DFT results

WIrRh2 (space group Cmcm, #63) by optB88-vdW => D(E) averaged from about 0.4 eV below to about 0.4 eV above E_F 0.686 states/eV per atom
TaNb2V3Mn6 (space group Cmmm, #65) by MACE-MPA-0 (machine-learned potential) => transverse wave speed c_T in a polycrystalline solid 2.985 km s⁻¹, Debye temperature Θ_D from the average sound velocity 423.1 K
Sc3VO4Cl4 (space group Fmm2, #42) by DFT-LDA => maximum local spin moment 2.023 μ_B
Na2YBiTeSe3 (space group Pm) by r2SCAN+D3(BJ)-ATM => hole effective mass (harmonic mean over directions) 0.766 m0, mixing enthalpy with respect to P2/m Na2YBiSe4 and P2/m Na2YBiTe4 7.059 meV per atom
Ta5Mo (space group P-3m1, #164) by hybrid DFT (HSE06) => D(E) averaged from about 0.2 eV below to about 0.2 eV above E_F 0.802 states/eV per atom, shear modulus (VRH average) 71.42 GPa, E_VRH 192.8 GPa, C11 303.2 GPa, C12 179.3 GPa, C13 164.4 GPa
Ca2MnO3 (space group Immm, #71) by hybrid DFT (HSE06) => mean atomic volume 12.7 Å³ per atom
VPb2Br6 (space group C2/m, #12) by DFT-LDA (remark: without LO-TO splitting) => highest-frequency Γ mode without LO–TO splitting 242 cm⁻¹
LaYSbC2 (space group I4mm, #107) by hybrid DFT (HSE06) => calculated energy band gap 0.00 eV